DFT results

| Formula | Space group | Case | Method | Separation of the neighboring molybdenum atoms pulled apart most under tensile loading to 27.5% strain [Å] |
|---|---|---|---|---|
| Mo | Im$\bar{3}$m, cubic | pulled along [111] under a steady isostatic pressure of 4 GPa, otherwise free to deform, stress and strain zeroed after pressurization | DFT (r2SCAN) | 3.463 |